First-principles data

| Crystal | Symmetry | Case | Method | Remark | Result | expt. |
|---|---|---|---|---|---|---|
| triclinic FeGa₂Ag₃SeS₅ | P1, no. 1 | - | r²SCAN | - | calculated bandgap 0.30 eV | - |
| hexagonal LuNaTe₂ | P6̄m2, no. 187 | - | PBEsol+D3 | - | electronic density of states near the Fermi level (within about 0.4 eV) 0.425 states/eV per atom | - |
| C5H10CdN4O4S2 | P212121 | at 6 GPa | r²SCAN+D3(BJ) | - | calculated bandgap 4.21 eV | - |
| hexagonal Co₅Ir | P6̄2m, no. 189 | [11̄00]–[0001] shear strain: +3.6% | r²SCAN | - | electronic density of states near the Fermi level (within about 0.2 eV) 0.762 states/eV per atom; spin polarization P close to the Fermi level -65.31 %; largest local spin magnetic moment μ_spin 1.938 Bohr magnetons; strain energy 4.744 meV per atom; shear stress τ 3.548 GPa | - |
| beta-FeSi₂ | - | biaxial ε∥ = -3%, (010) plane | PBEsol | - | calculated bandgap 0.85 eV | unstrained FeSi2 (orthorhombic β, Cmce): band gap 0.85 eV (298 K, direct) |
| monoclinic PtHf₂Se₄Te₂ | Cm, no. 8 | - | r²SCAN+D3(BJ) | - | mean Pt-site bond distance (CN = 6) 2.608 Å | - |
| L12 Fe3Ga | Pm-3m | +1% uniaxial strain along [110] | SCAN | - | magnetic moment per atom 1.82 Bohr magnetons per atom | - |
| MgSnSSe | - | 2D sheet, isotropic in-plane strain of +1.5% | HSE06 | doubtful | CBM depth below vacuum 4.17 eV | - |
| β-InSe | P6₃/mmc, no. 194 | biaxial ε∥ = -2%, (0001) plane | r²SCAN+D3(BJ) | - | lattice parameter along the a axis 3.941 Å; c 17.18 Å; ρ 5.572 g/cm3; average nearest-neighbour interatomic distance 2.626 Å; shortest In–neighbor distance in the first coordination shell 2.626 Å; longest In bond length in the first coordination shell 2.782 Å | unstrained InSe (hexagonal, P63/mmc): density 5.55 g/cm³; unstrained InSe (β, P63/mmc): a = 4, c = 16.62 Å (exfoliated flakes, X-ray diffraction) |
| orthorhombic InKTe | Cmcm, no. 63 | - | PBEsol | - | heat of formation -0.65 eV per atom | - |
| Mn4ZnGaN2 | P-6m2 | - | PET-OMat-S (machine-learned potential) | - | softest optical mode frequency at q = 0 (negative if unstable) 77.66 cm^-1 | - |
| orthorhombic W₉V₂Nb | Immm, no. 71 | [010]–[001] shear strain: +5.4% | HSE12s | - | calculated bandgap 0.00 eV | - |